Computed values

Within DFT-HSE06, Bi$_2$InO$_5$ (Pnma) is found to have a theoretical bandgap energy of 0.00 eV.
SrNi2(PO4)2 (P-1) was studied in r2SCAN+U, where its net magnetization equals 0.00 μ_B/atom.